Calculated properties

* rhombohedral RbSmO2(10-14) on a cubic ZnS(110) substrate: r2SCAN+rVV10 work of separation (WoS) 0.684 J/m^2, minimum distance across the interface d_min 1.94 angstrom, interface dipole potential step ΔV -2.74 eV